DFT results

1. Ta$_6$CN$_2$(0001) (P-31m), terminated by half a plane of N over 3 Ta: r²SCAN electron work function 4.80 eV
2. Sr$_2$CaMg(101) (P4mm), terminated by half a plane of Ca over Sr: r²SCAN electron work function 2.70 eV
3. Ru2MnGe (Fm-3m), (111) surface, ending in half a plane of Ge over Ru: r²SCAN electron work function 4.66 eV
4. UCo(110) (I2$_1$3), terminated by U over UCo: r²SCAN electron work function 3.37 eV
5. Cu$_2$ZnO$_4$(311) (Fd-3m), terminated by O (out of 3 O) over Cu: r²SCAN electron work function 6.75 eV
6. ScZr2Ni4Si4 (Immm), (001) surface, ending in Zr over 2 Ni: r²SCAN electron work function 3.28 eV
7. TaO$_2$(302) (Pbca), terminated by Ta$_{0.25}$O$_{0.5}$ (out of TaO$_2$) over Ta$_{0.75}$O$_{1.5}$ (out of TaO$_2$) and TaO$_2$: r²SCAN electron work function 3.80 eV
8. Pd5AlI2 (I4/mmm), (001) surface, ending in I over 2 Pd: r²SCAN+rVV10 electron work function 4.65 eV
9. Ni20AlB14 (Fm-3m), (100) surface, ending in B over 4 B: r²SCAN electron work function 5.37 eV
10. Mg4ZrAg (P4/mmm), (001) surface, ending in Mg over Zr: r²SCAN electron work function 3.07 eV
11. TaNb5Sb2 (P-4m2), (100) surface, ending in Nb over TaNbSb: r²SCAN electron work function 3.59 eV
12. (111)-oriented Heusler DyPd2Sn surface, terminated by Dy over Pd: r²SCAN electron work function 2.58 eV
13. LaAu$_3$Si(101) (I4mm), terminated by Au over Si: r²SCAN electron work function 4.50 eV
14. Y$_{10}$RhAl$_3$(10-11) (P6$_3$/mmc), terminated by Y over Y and 2 Al: r²SCAN electron work function 3.02 eV
15. GaCrSnO6 (P42nm), (110) surface, ending in O over 2 O: r²SCAN electron work function 6.63 eV
16. Ce$_2$CrN$_3$(011) (Immm), terminated by half a plane of N over Ce: r²SCAN electron work function 2.39 eV
17. Sc3AgN(001) (I4/mcm, no. 140), ScAg termination above Sc2N: r²SCAN electron work function 3.15 eV
18. Heusler Au$_2$ZrIn(100), terminated by ZrIn over 2 Au: r²SCAN electron work function 3.80 eV
19. LiYbAs(100) (Pnma), terminated by Li over As: r²SCAN electron work function 4.00 eV
20. Ba$_{11}$In$_6$O$_3$(110) (I4/mcm), terminated by half a plane of Ba over Ba$_6$O$_4$: r²SCAN electron work function 2.26 eV
21. Ca$_3$Au$_3$In(101) (Pnma), terminated by Ca over Au$_2$In: r²SCAN electron work function 3.10 eV
22. MnFeAl12 (Amm2), (011) surface, ending in Al over Al, 2 Al, 2 Al, Al and Mn: r²SCAN electron work function 4.21 eV
23. ZrCoBi (F-43m), (111) surface, ending in Zr over Co: r²SCAN electron work function 3.36 eV
24. hexagonal WSi$_2$(10-10), terminated by half a plane of Si over Si: r²SCAN electron work function 4.56 eV [experiment: WSi2 (I4/mmm): work function 4.62 eV]